formula; case; theory; remark; result
w-Al0.75Sc0.25N:La with La at 4.17% of cation sites; fully relaxed, single Al34Sc12La2N48 SQS; LDA; not checked against measurements; "a lattice parameter 3.233 Å; lattice constant c 5.004 Å"
β-Si3N4(0001) (NH2: 6.0 nm⁻², NH: 6.0 nm⁻²); "band of the rock of NH2 bonded to Si (the higher in wavenumber of 2 such; 5 modes per cell) at the reacting site after the step N-MoF5* + N2H4 → N-MoF4(NHNH2)* + HF (earlier: MoF6 binds at N-H and loses F as HF; one surface proton had also moved), cell area 1.5 nm²"; rev-vdW-DF2; "not checked against measurements; the product may have lower forms; less sure, as it couples to atoms that were held"; infrared intensity per cell for polarization perpendicular to the surface 13 km/mol
random hcp Ru0.833Mo0.167 at half of a 1/3[1-100] displacement on (0001); segregation not included; r2SCAN; not checked against measurements; generalized stacking fault energy (GSFE) 822 mJ/m²
Si(001)-(2×1):H surface (termination intact outside the sites involved); "band of the Si-Ge stretch of GeH3 bonded to Si (mixed with the motion of the slab's own bonds; 2 modes per cell) at the reacting site after the step Ge2H6(g) → GeH3* + GeH3* (at the two atoms of one dimer (bare Si and bare Si)), cell area 2.4 nm²"; PBEsol; "not checked against measurements; the product may have lower forms; less sure, as it couples to atoms that were held; rough, from few k-points"; per-cell infrared absorption intensity summed over x and y in the surface plane 4.7 km/mol
dissociative ionization of gaseous CrI3 into CrI2 + I⁺ + 2 e⁻ by electron impact; -; CCSD(T)//ωB97X-D3(BJ); "not checked against measurements; a large triples correction; includes a large, rough spin-orbit shift"; 0 K thermochemical limit for the reaction 11.82 eV
hexagonal La2O3; Sc at the La position (Sc_La), lowest formation energy configuration for each q; HSE06; "the supercell may bias an open shell's anisotropy; unreliable, as a carrier is only weakly bound; not checked against measurements"; "change in defect formation energy at -1.5% volumetric strain under hydrostatic deformation, charge state -1, Fermi level at the VBM -39 meV; change in defect formation energy at +1.5% volumetric strain under hydrostatic deformation, charge state -1, Fermi level at the VBM 16 meV; formation energy at -2% (001) biaxial strain relative to the unstrained crystal, charge state -1, Fermi level at the valence band maximum -187 meV; formation energy at +2% (001) biaxial strain relative to the unstrained crystal, charge state -1, Fermi level at the valence band maximum 15 meV; E_form(ε = -1%) − E_form(ε = 0), uniaxial σ ∥ [100], q = -1, EF = EV, lowest-energy orientation -56 meV; E_form(ε = +1%) − E_form(ε = 0), uniaxial σ ∥ [100], q = -1, EF = EV, lowest-energy orientation -26 meV"
AlAs; Pb at the Al position (Pb_Al); HSE06; "a lower state may be missing; this method missed its lab check on levels"; "ZPL energy for hole capture by the 0 charge state 1.60 eV; Franck–Condon relaxation energy on hole trapping by the 0 charge state 0.25 eV; average phonon energy ⟨ħω⟩ for hole trapping at a defect of charge 0 35 meV; S (Huang–Rhys, lower bound) for h⁺ capture at q = 0 7.1; classical hole capture barrier (q = 0) 1.83 eV; peak emission energy Eem for hole capture at charge 0 (if radiative) 1.35 eV"
gaseous RuO3(OSi(OSiH3)3)F; -; ωB97X-D3(BJ); a species has a lower, rearranged form; electric dipole moment 2.43 D
Ru(0001) (clean surface); HfCl4 adsorbed, 1.01 nm² supercell; transition-state theory on r2SCAN+rVV10; -; "molecular desorption activation energy from the local Arrhenius slope at 250 °C 2.80 eV; log10 of the pre-exponential factor for molecular desorption in s⁻¹ at 250 °C 17.1; log10 of the first-order rate constant for molecular desorption in s⁻¹ at 150 °C -16.3; log10 of the first-order rate constant for molecular desorption in s⁻¹ at 250 °C -9.9; log10 of the first-order rate constant for molecular desorption in s⁻¹ at 350 °C -5.6; log10 of the first-order rate constant for molecular desorption in s⁻¹ at 450 °C -2.5"
amorphous Al2O3 film surface with an areal OH density of 7.2/nm²; reaction OH* + Si(nBu)(OH)3 → C4H11O3Si* + H2O (Si(nBu)(OH)3 = butyltrihydroxysilane), 1.11 nm² supercell; HSE06-D3(BJ)//r2SCAN+rVV10; "r2SCAN+rVV10 missed its lab check on barriers; one patch of a glass that a learned potential made; the slab has a lower form"; "activation barrier relative to the adsorbed state 0.56 eV; energy of the transition state with respect to the separated reactants -1.49 eV"
Si substituting for Al at the coincidence interface of NiAl(110) with O-terminated α-quartz SiO2(0001); most stable site, one solute atom per 1.74 nm², matched at 15:8 surface cells, rotated by 30°, SiO2 strained by 2.9% and 0.8%; r2SCAN; "an idealized interface, with no sites tried inside the SiO2; the partner has distorted"; "nearest Ni neighbour distance from the Si solute 2.30 Å; nearest Al neighbour distance from the Si solute 2.72 Å; Bader partial charge of the Si impurity atom -0.05 e; Voronoi volume of the Si solute 13.0 Å3"
w-Al0.67Sc0.33N:Y with Y at 16.7% of cation sites; (0001) growth plane, +2% biaxial strain, disorder represented by a single quasi-random Al24Sc16Y8N48 supercell; r2SCAN+rVV10; this method missed its lab check; piezoelectric coupling coefficient kt^2 34.3 %
a-InGaZnO (In:Ga:Zn = 1:1:2); "O atom (bonded to 1 Ga and 2 Zn; 2.98 Å from the defect) at an O vacancy holding one H (charge +1; as H on metal; the missing O was bonded to 2 Ga and 1 Zn; nearest metals Ga at 1.8 Å, Ga at 2.1 Å, Ga at 3.2 Å, Zn at 3.4 Å and Zn at 3.4 Å)"; LAK on r2SCAN geometries; "such values missed their lab check; a learned potential made the glass; includes a lasting rearrangement of the glass; the sign means little, as η is near 1"; nuclear quadrupole coupling constant C_Q of ¹⁷O -4.11 MHz
hydrogen-terminated AlN(0001) surface; "reaction GeH4(g) + H* → GeH3* + H2(g) (exchange with a surface group; the molecule's H atom bonds to the surface group's H atom, and the rest of the molecule stays on the surface) at a surface Al atom, θ_H = 0.75 ML, cell area 1.00 nm²"; ωB97M-V//r2SCAN+rVV10; not checked against measurements; "Ea from the adsorbed state 1.29 eV; ETS − E(separated reactants) 0.29 eV; barrier for the back reaction of the adsorbed products 1.46 eV"
Σ29 (520)[001] symmetric tilt grain boundary in rock-salt TiN; -; r2SCAN; not checked against measurements; work of separation of the interface 2.27 J/m^2
w-Al0.75Sc0.25N:Ga with Ga at 16.7% of cation sites; (0001)-oriented film at +1% epitaxial strain, biaxial, one Al28Sc12Ga8N48 special quasirandom structure, uniform switching through the hexagonal layered (h-BN-type) phase; PBEsol; not checked against measurements; "polarisation switching barrier 229.4 meV per formula unit; energy of the switched state relative to the initial state, with the dopant sites unchanged 4.0 meV per formula unit"
SiH4 on Cl-covered, Si-terminated TiSi2(111) (C54 phase, Cl coverage 10.3 nm⁻²); surface cell area 1.36 nm²; rev-vdW-DF2; "the surface itself rearranges; the layer rearranges into a lower form than its reference; the layer has a lower arrangement that the search missed; may include a further rebuilding of the surface"; "total net Bader charge summed over the adsorbate atoms 0.01 e; Δφ on adsorption 0.00 eV; top harmonic vibrational frequency of the adsorbed species 2180 cm⁻¹"
S-site substitutional O2 in a single layer of GaS in vacuum; -; rev-vdW-DF2; -; lowest-energy charge state for a mid-gap Fermi level 0.00 e
amorphous SiO2 film surface with an areal OH density of 4.1/nm²; reaction RuCpEt(CO)2 → Ru(C5H5)Et(CO)* + CO (RuCpEt(CO)2 = dicarbonyl(cyclopentadienyl)(ethyl)ruthenium), supercell area 1.45 nm², p_gas = 10 Pa; transition-state theory on HSE06-D3(BJ)//r2SCAN+rVV10; "r2SCAN+rVV10 missed its lab check on sticking probabilities; one patch of a glass that a learned potential made; the slab has a lower form; with estimated vibrations"; "lg(r_net / s⁻¹) per site, competing pathways excluded, T = 150 °C -16.6; lg(r_net / s⁻¹) per site, competing pathways excluded, T = 250 °C -13.6; lg(r_net / s⁻¹) per site, competing pathways excluded, T = 350 °C -11.6; lg(r_net / s⁻¹) per site, competing pathways excluded, T = 450 °C -10.0"
•Ga≡As3 defect near the HfO2/GaAs(110) interface; 1.0 Å into the GaAs from interface 2, the lower (110) face of GaAs against HfO2, total charge 0, reaction: Ga• + H2 → Ga-H + H; HSE06; "one path at one site in one model; the released atom ends up bonded, not free; not checked against measurements"; "forward reaction barrier 0.60 eV; reverse activation energy 0.66 eV; reaction energy -0.07 eV"
adsorbate-free Au(111) surface; ordered monolayer of the carboxylic acid C19H38O2 (R-COOH → RCOO* + ½ H2, R = octadecyl), 3.92 molecules per square nanometre, with 2 in the computational cell; BEEF-vdW on rev-vdW-DF2 geometries; "not checked against measurements; without the herringbone reconstruction"; "per-molecule reaction energy ΔEr (from the uncoated surface and gaseous reactant, ΔEr < 0 favorable) -0.33 eV; work function of the bare surface 5.39 eV"
Ga2O3 in the amorphous phase; "O atom (bonded to 4 Ga; to 3 Ga without the defect; 3.70 Å from the defect) at an O vacancy holding two H (charge +2; as one H on metal and a hydroxyl; the missing O was bonded to 3 Ga; nearest metals Ga at 1.8 Å, Ga at 1.9 Å, Ga at 2.2 Å, Ga at 2.8 Å and Ga at 2.9 Å)"; r2SCAN; "not checked against measurements; a learned potential made the glass; without the cell's charged background, about 0.2 eV higher per unit of positive charge; with the core hole its sign may differ"; "initial-state contribution to the O 1s binding energy shift from the average over O atoms in the defect-free film 0.27 eV; initial-state ΔBE(O 1s) vs. the same atom without the defect 0.45 eV"
O dangling bond (backed by one Hf) with F in place of the O near the interface of amorphous HfO2 on monolayer WS2; distance from interface 1 into the amorphous HfO2: 2.0 Å; HSE06+D3(BJ); "one site in one model; shallow levels aren't counted"; lowest-energy charge state throughout the monolayer WS2 gap 0.00 e
a Ge dangling bond (backed by three Ge) with added H near the interface of SiO2 on Ge(001); 0.7 Å into the Ge from interface 1; HSE06; "one site in one model; a lower structure may be missing; not checked against measurements"; "defect binding energy (positive if binding is favorable) relative to H_i placed 7.0 Å inside the Ge, with the Fermi energy at the VBM of Ge 2.02 eV; binding energy EB (reference: H interstitial 7.0 Å into the Ge, EF = (EC + EV)/2 in Ge, positive means bound) 2.02 eV; binding energy with respect to the hydrogen interstitial 7.0 Å deep in the germanium (positive when bound) for a Fermi level at the germanium conduction band edge 1.40 eV"
alpha-MoSi2; Mg at the Mo position (Mg_Mo); PBEsol; not checked against measurements; "formation energy change ΔE_form for a -1.5% hydrostatic change in cell volume 115 meV; formation energy change ΔE_form for a +1.5% hydrostatic change in cell volume -120 meV; change in defect formation energy at -2% biaxial strain in the (001) plane 219 meV; change in defect formation energy at +2% biaxial strain in the (001) plane -335 meV; ΔEf at -1% strain under uniaxial stress along [100] 38 meV; ΔEf at +1% strain under uniaxial stress along [100] -63 meV"
selenium–lead neutral-atom pair in isolation; head-on approach along the lowest potential curve found, at the stated c.m. energy; scalar-relativistic LDA; "not checked against measurements; lacks spin-orbit coupling, which matters here"; "r_min at 1 eV 1.824 Å; r_min at 3 eV 1.770 Å; r_min at 10 eV 1.642 Å; r_min at 30 eV 1.449 Å; r_min at 100 eV 1.187 Å"
N solutes at the symmetric Σ3 (111)[1-10] tilt boundary in bcc Mo; interstitial, 1.45 solute atoms/nm²; LAK + Landauer transport; "the same calculation in r2SCAN missed its lab check on pure metals' clean boundaries; may not be converged"; "impurity-induced excess boundary resistance (resistance × area) 0.058 fΩ m²; resistance-area product 0.862 fΩ m²; mean electron reflectance 50.0 %; Landauer G/A 0.5803 ×10¹⁵ S/m²"
the gas-phase reaction SiCl3CH2CHCH2 → CH2CHCH2 + SiCl3; -; PBE0-D3(BJ); not checked against measurements; "reaction enthalpy at 298 K 304.0 kJ/mol; reaction entropy at 298 K and 1 bar 169 J/(mol K)"
gas-phase reaction of Ru(CO)4 with H2O giving the oxidative-addition product RuH(OH)(CO)4; -; ωB97X-D3(BJ); -; "oxygen–hydrogen distance across the broken bond in the product 2.60 Å; Mayer's bond order for the ruptured oxygen-hydrogen bond in the reaction product 0.00; r(Ru–O) for the bond formed in the product 2.06 Å; MBO of the newly formed Ru–O bond in the product 0.81; r(Ru–H) for the bond formed in the product 1.62 Å; MBO of the newly formed Ru–H bond in the product 0.84"
wurtzite Al0.67Sc0.33N with Ge on 12.5% of the cation sites and compensating vacancies on 4.17% of the cation sites; stress-free, one quasi-random Al24Sc16Ge6N48 cell, uniform polarization reversal through the layered hexagonal structure; r2SCAN+rVV10; -; "average volume per cation in the transition-state structure 22.07 Å3; ratio of lattice constants c/a at the transition state 1.254; calculated energy band gap (at the transition state) 2.2 eV"
one N atom replacing one O atom in a-InGaZnO4; on O site, pre-defect bond distances 1.91 Å to Zn and 2.09/2.18/2.27 Å to In; HSE06 (relaxed in HSE06); "a learned potential made the glass; not checked against measurements, and a related check on crystals missed; the RPA puts such levels lower in energy; one site in one model"; (+1/-1) thermodynamic transition level below the conduction band edge 1.51 eV
calcium–lutetium neutral-atom pair in isolation; lowest-energy electronic solution found; scalar-relativistic r2SCAN; -; "highest occupied molecular orbital (HOMO) energy at r = 0.3 Å -4.80 eV; highest occupied molecular orbital (HOMO) energy at r = 0.35 Å -4.54 eV; highest occupied molecular orbital (HOMO) energy at r = 0.4 Å -4.31 eV; highest occupied molecular orbital (HOMO) energy at r = 0.45 Å -4.05 eV; highest occupied molecular orbital (HOMO) energy at r = 0.5 Å -3.98 eV; highest occupied molecular orbital (HOMO) energy at r = 0.6 Å -4.22 eV"